Calculated properties

r2SCAN+rVV10 run on TlCoTe2 (P-3m1, no. 164) finished: formation energy from the elements = -0.18 eV atom⁻¹
DFT (r2SCAN) run on rhombohedral BiFeO3 (R3c) finished: magnetization M = 0.00 Bohr magnetons per atom [experiment: BiFeO3 (perovskite): saturation moment per atom = 0.01 μB (in a saturating field, 5 K, weak ferromagnetism of canted antiferromagnet, epitaxial film, SQUID magnetometry)]
DFT (r2SCAN) run on MgGa(CN2)N (P3m1, no. 156) finished: conduction-band effective mass = 0.36 mₑ
DFT (r2SCAN) run on RbLiGeF6 (F-43m, no. 216) finished: magnetization M = 0.00 Bohr magnetons per atom